r²SCAN run on cubic V8C7 (P4_332, cubic), C(1s) photoemission peak, reference: graphite, in space group 194 finished: binding energy E_B (E_F = 0) = 282.61 eV, chemical shift of the core level = -1.79 eV, initial-state BE shift = -0.51 eV, final-state contribution to the core-level shift = -1.28 eV
r²SCAN run on tetragonal Mn5SiB2 (I4/mcm, tetragonal), Si(2p) photoemission peak, reference: silicon, in space group 227 finished: binding energy E_B (E_F = 0) = 98.49 eV, chemical shift of the core level = -0.30 eV, initial-state BE shift = -0.14 eV, final-state contribution to the core-level shift = -0.16 eV